Calculated properties

PBE run on Eu3Pt4In4 (I-43m) finished: net magnetization = 1.90 μB per atom
PBE run on HfSeTe, isolated sheet (remark: without LO-TO splitting) finished: top zone-centre optical mode = 203 cm-1
PBE+D3(BJ) run on Sb2As2Se3Te3 (Pm), uniaxial [100] strain of -1.2% finished: average volume per atom = 27.6 A^3/atom
LDA run on CrVAs2Cl2 (P-6m2), uniaxial [11-20] strain of -0.5% (remark: doubtful) finished: electronic density of states near the Fermi level (within about 0.4 eV) = 0.646 states/eV per atom
r²SCAN run on sodium lanthanum titanate (P4/mmm) (remark: doubtful) finished: effective mass of electrons = 0.66 m_e
r²SCAN run on Ba2TiSnO6 (P4/mmm) finished: average volume per atom = 13.5 A^3/atom
LDA run on In2TeS (Ama2), at 4 GPa finished: d_max from In to its first coordination shell = 4.042 Å, change in cell volume = -10.05 %
GFN1-xTB (tight binding) run on InGa3O6 (R-3), ordering with R-3 symmetry, 12% of pairs unlike finished: energy relative to the R3 ordering = 22.63 meV atom⁻¹
HSE06+D3(BJ) run on hexagonal gadolinia finished: net magnetization = 2.80 μB per atom
PBE+D4 run on MgZn4S5 (R3m) finished: theoretical band gap = 2.10 eV
PBE run on PbSnSTe (P4/mmm) finished: formation enthalpy = -0.34 eV per atom
PBE run on Mg2TiSiO6 (Cm) finished: average volume per atom = 10.1 A^3/atom